Computed values

BiAuS2 (space group R-3m), biaxially strained by +0.75% in the (0001) plane by N12 => volume per atom 28.6 Å³/atom
Bi4AuIn3 (space group I-42m) by r2SCAN meta-GGA => volume per atom 37.0 Å³/atom
TiV2Mn3 (space group P4/mmm) by SevenNet-0 (machine-learned potential) => volume per atom 12.2 Å³/atom
AlIn4P4Sb (space group Imm2), ε_[010] = -0.75%, uniaxial by r²SCAN+rVV10 => volume per atom 25.9 Å³/atom